Calculated properties

crystal; system; theory; remark; result
amorphous InGaZnO4; "Ga atom (bonded to 4 O; to 5 O without the defect; 3.01 Å from the defect) at an O vacancy holding one H (charge +1; as H on metal; the missing O was bonded to 1 Ga and 3 Zn; nearest metals Zn at 1.8 Å, Zn at 1.9 Å, Zn at 2.6 Å, Ga at 3.0 Å and In at 3.4 Å)"; LAK on r2SCAN geometries; "such values missed their lab check; a learned potential made the glass"; ⁷¹Ga quadrupolar coupling constant C_Q -23.1 MHz
amorphous indium gallium zinc oxide with an atomic ratio of In:Ga:Zn = 1:3:2; Ga atom (bonded to 4 O at 1.82 to 1.88 Å), undefected host, quenched structure no. 3; DFT-r2SCAN; "such values missed their lab check; a learned potential made the glass"; "⁷¹Ga quadrupolar coupling constant C_Q 23.3 MHz; η_Q 0.42"